Computed values

crystal, case, theory, remark, result
elementary step NH₃* + Cl* ⟶ NH₂* + HCl* on Cl-precovered Mo(321) at 7.2 Cl per nm², cell cross-section 1.11 nm^2, optB88-vdW//rev-vdW-DF2, "the same calculation in rev-vdW-DF2 missed its lab check on clean surfaces' barriers; the barrier may be too high, as the path starts above the reactants' lowest state; the layer rearranges into a higher form than its reference, and a lower one may exist", activation barrier from the separately adsorbed reactants 2.02 eV; reverse activation barrier from the separately adsorbed products 0.71 eV
the reaction Rh(cod)(Cp)* + O* → Rh(cyclo[CCHCHCHCH])(cod)* + OH* on Rh(100), "cod: 1,5-cyclooctadiene", rev-vdW-DF2, this method missed its lab check, activation barrier from the separately adsorbed reactants 0.83 eV